Q: What does r2SCAN+U give for Fe₄OF₇ in Cmc2₁, orthorhombic?
A: The stiffness matrix element C44 is 11.5 GPa, the stiffness matrix element C55 is 42.4 GPa and the stiffness matrix element C66 is 27.8 GPa.

Task: estimate the r2SCAN+rVV10 result for CoLa₄Cl₅ in C2/m, monoclinic.
Answer: stiffness matrix element C44 24.6 GPa, stiffness matrix element C55 13.8 GPa, stiffness matrix element C66 18.4 GPa, stiffness matrix element C15 -3.2 GPa, stiffness matrix element C25 -10.0 GPa and stiffness matrix element C35 -12.3 GPa

Task: estimate the DFT-r2SCAN result for In₄PdZr₃ in P4/mmm, tetragonal.
Answer: stiffness matrix element C11 165 GPa, stiffness matrix element C12 68.0 GPa, stiffness matrix element C13 87.0 GPa, stiffness matrix element C33 146 GPa, stiffness matrix element C44 80.5 GPa and stiffness matrix element C66 41.8 GPa

Task: estimate the DFT-r2SCAN result for Zn₂PdZr in F4̄3m, cubic.
Answer: stiffness matrix element C11 152 GPa, stiffness matrix element C12 126 GPa and stiffness matrix element C44 55.4 GPa

Task: estimate the r2SCAN+rVV10 result for Y₆SbAs₂Se₃ in C2/m, monoclinic.
Answer: stiffness matrix element C11 177 GPa, stiffness matrix element C12 27.0 GPa, stiffness matrix element C13 30.2 GPa, stiffness matrix element C22 145 GPa, stiffness matrix element C23 69.9 GPa and stiffness matrix element C33 138 GPa

Q: What does DFT-r2SCAN give for ordered SrGa₀.₅Al₀.₅ in P2₁/m, monoclinic?
A: The stiffness matrix element C44 is 23.7 GPa, the stiffness matrix element C55 is 15.1 GPa, the stiffness matrix element C66 is 15.3 GPa, the stiffness matrix element C15 is 8.5 GPa, the stiffness matrix element C25 is -1.9 GPa and the stiffness matrix element C35 is -4.2 GPa.

Q: What does r2SCAN+rVV10 give for C₁₀H₁₁NO₂ in P2₁, monoclinic?
A: The stiffness matrix element C46 is -2.7 GPa.

Task: estimate the r2SCAN+rVV10 result for BeCN₂ in Cm, monoclinic.
Answer: stiffness matrix element C11 38.6 GPa, stiffness matrix element C12 12.7 GPa, stiffness matrix element C13 62.3 GPa, stiffness matrix element C22 775 GPa, stiffness matrix element C23 129 GPa and stiffness matrix element C33 635 GPa